## Ba5Ga5Sb [P-6m2]
r²SCAN results
formation energy from the elements: -0.7 eV per atom

## B4 Dy1 V1 [Pbam, #55]
r²SCAN results
Im ε_inter at ħω = 0.5 eV: 38
Im ε_inter at ħω = 0.75 eV: 29
Im ε_inter at ħω = 1 eV: 28
Im ε_inter at ħω = 1.25 eV: 24
Im ε_inter at ħω = 1.5 eV: 20
Im ε_inter at ħω = 2 eV: 17

## Hf1 Mo6 Ta1 [Amm2, #38]
r²SCAN results
Ta NQCC (absolute value): 132 MHz
highest nuclear quadrupole resonance frequency of tantalum: 25.6 MHz

## BaAlSiH [P3m1]
r²SCAN results
Al NQCC (absolute value): 4.56 MHz
highest nuclear quadrupole resonance frequency of aluminum: 1.37 MHz
Vzz at the Si nucleus: -1.67 ×10²¹ V/m²
asymmetry parameter of the electric field gradient at Si: 0.00
Vzz at the H nucleus: 0.50 ×10²¹ V/m²
asymmetry parameter of the electric field gradient at H: 0.00

## Ca(H2PO4)2·H2O [P-1, #2]
r²SCAN+rVV10 results
hydrogen 1s occupation number per atom: 0.4
VBM-referenced center of mass of the occupied H 1s partial DOS: -6.94 eV
phosphorus 3p occupation number per atom: 1.1
VBM-referenced center of mass of the occupied P 3p partial DOS: -4.92 eV
oxygen 2p occupation number per atom: 5.0
VBM-referenced center of mass of the occupied O 2p partial DOS: -2.70 eV

## PdInBi3 [C2/m]
r²SCAN+rVV10 results
Im ε_inter at ħω = 3 eV: 15
Im ε_inter at ħω = 5 eV: 5.3

## Sr2HfSe4 [Pbam]
r²SCAN+rVV10 results
Bader volume averaged over Sr sites: 19.5 Å3
Bader volume averaged over Hf sites: 13.7 Å3
Bader volume averaged over Se sites: 35.5 Å3

## C24H36CoN2O8 [P1]
r²SCAN+rVV10 results
nitrogen 2p occupation number per atom: 3.3
VBM-referenced center of mass of the occupied N 2p partial DOS: -5.34 eV
hydrogen 1s occupation number per atom: 0.6
VBM-referenced center of mass of the occupied H 1s partial DOS: -6.15 eV
cobalt 3d occupation number per atom: 7.3
VBM-referenced center of mass of the occupied Co 3d partial DOS: -1.72 eV